First-principles data

| formula | space group | system | functional | remark | energy relative to the R3m order [meV/atom] |
|---|---|---|---|---|---|
| tetragonal B2NP | No. 115 | Pm chemical order, 67% hetero-pairs | HSEsol | doubtful: it includes the strain energy of another functional's geometry | -28.58 |
| orthorhombic Al2SbP | No. 46 | - | PBEsol | - | -7.338 |
| Y3Sc4N7 | R-3m | R-3m order with 29% unlike pairs | r²SCAN | - | -0.142 |
| CuAu-ordered InGaSb2 | P-4m2 | - | PBEsol | - | -6.073 |